{"formula": "ordered Ta0.5Nb0.5", "sg": "P4/nmm", "xc": "HSE06", "remark": "doubtful: it includes the strain energy of another functional's geometry", "ΔE relative to the Fd-3m configuration [meV atom⁻¹]": -8.655}
{"formula": "WNb", "sg": "Cmmm", "xc": "vdW-DF3-opt2", "remark": "doubtful", "ΔE relative to the Fd-3m configuration [meV atom⁻¹]": 13.14}
{"formula": "WTi", "sg": "Cmmm", "xc": "MACE-MPA-0 (machine-learned potential)", "ΔE relative to the Fd-3m configuration [meV atom⁻¹]": 9.736}